Computed values

crystal & space group & system & functional & remark & result \\
\hline
Ta4W5 & I4/mmm & (101) surface, 9.1 Å thin film & EAM (force field) & - & surface energy γ 2.7 J m⁻² \\
rhombohedral DyOF & - & (0001) surface, 6.3 Å thin film & DFT (PBEsol) & - & mean nearest-neighbour distance 2.286 Å; separation of the film's two opposite outermost atomic planes 4.560 Å; shortest interatomic contact 2.261 Å \\
Cd4HgS3Se2 & R3m & (010) surface, 4.2 Å film & HLE16 & - & E_vac − E_VBM 7.4 eV \\
KNaZnSe2 & - & (001) film, about 8 Å thick (on the ordered crystal's own axes), with O for the outermost Se & hybrid DFT (HSE06) & - & EA 1.7 eV \\
Y3Sc4N7 & R-3m & neutral antisite Y on the Sc sublattice (Y_Sc) (site 1 of 2), vs. pure elements, 42 atoms/cell & hybrid DFT (HSE06) & doubtful: it includes the strain energy of another functional's geometry & defect formation energy 0.5 eV \\
ordered Mg0.625Cd0.375S & P-4 & substitutional Au impurity at the Cd site (Au_Cd) (site 1 of 2), site fraction 1/6 & DFT (r2SCAN) & - & a-axis length 5.713 Å; length of lattice vector c 11.50 Å; ⟨d⟩ from the doped site to its 4 NNs 2.500 Å; volumetric strain based on volume per atom -0.640 % \\
Rb2SrSe2O8 & R-3m & - & hybrid DFT (HSE06) & - & enthalpy of formation -1.6 eV per atom \\
ordered InP0.5Sb0.5 & C2 & (100) surface, 17.5 Å thin film & DFT (r2SCAN) & - & E_vac − E_VBM 5.0 eV \\
PtSbSe & Pmn21 & (010) surface, 5.2 Å film & HSEsol & doubtful & electronic DOS in a window of about ±0.2 eV centered on the Fermi energy 0.334 states/eV per atom \\
Pd2NiAu & R-3m & (10-10) surface, 4.8 Å thin film & HISS & - & work function 5.1 eV \\
beta-InSe & - & substitutional Zn impurity at the Se site (Zn_Se), site fraction 1/16 & rVV10 & doubtful & substitution energy 2.3 eV \\
ScRhAs & Pnma & - & PET-MAD-S 1.6 (machine-learned potential) & without LO-TO splitting & top zone-centre optical mode 265 cm^-1 \\
CrAl2 & Cmcm & - & PBEsol+DMFT & - & maximum long-time d-shell magnetic moment in the paramagnetic phase 1.795 μB; highest instantaneous on-site magnetic moment of the d electrons 2.595 μB \\
SnGeS3 & P2_1/c & 2D form, layer number N = 1 & rev-vdW-DF2 & - & cleavage energy E_cl 0.3 J m⁻² \\
Cd2GeAs4 & Pnma & - & DFT (LDA) & doubtful: it includes the strain energy of another functional's geometry & enthalpy of formation 0.0 eV per atom \\
Zr4SnSe5Te5 & P3m1 & substitutional Sb impurity at the Te site (Sb_Te) (site 5 of 5), site fraction 1/15 & rVV10 & - & substitution energy 1.4 eV \\
ZrPt6Cu & P4/mmm & neutral antisite Cu on the Pt sublattice (Cu_Pt) (next to 4 Cu and 8 Pt), vs. pure elements, 32 atoms/cell & hybrid DFT (HSE06) & doubtful: it includes the strain energy of another functional's geometry & defect formation energy 0.1 eV \\
PdCuGa & I4mm & (100) surface, 7.7 Å thin film & DFT (LDA) & - & electronic DOS in a window of about ±0.2 eV centered on the Fermi energy 0.512 states/eV per atom \\
YSc4Pd5 & P4/mmm & (101) surface, 13.0 Å film & r2SCAN+SOC & doubtful: it includes the strain energy of another functional's geometry & surface energy γ 1.6 J m⁻² \\
Ba2PtPdGa6 & R-3m & - & optPBE-vdW & - & calculated band gap E_g 0.0 eV \\
C14 TiCr2 & P63/mmc & (10-10) surface, 8.4 Å film & r2SCAN+rVV10 & - & work function 4.1 eV \\
Cu5Ge & C2/m & (100) surface, 3.8 Å thin film & hybrid DFT (HSE06) & - & electronic DOS in a window of about ±0.2 eV centered on the Fermi energy 0.229 states/eV per atom \\
ZrMoZn4 & F-43m & substitutional Mn impurity at the Mo site (Mn_Mo), site fraction 1/4 & DFT (PBEsol) & - & substitution energy 0.3 eV \\
PtSeO3 & P21/m & - & rev-vdW-DF2 & - & directional harmonic mean hole mass ⟨1/m_h*⟩⁻¹ 1.702 m_0; polycrystalline shear modulus in the Voigt-Reuss-Hill approximation 15.85 GPa; VRH Young's modulus 40.53 GPa; maximum zone-centre phonon frequency ω_max of the modelled cell 758.4 cm^-1; polycrystalline Poisson's ratio ν (Hill average) 0.279 \\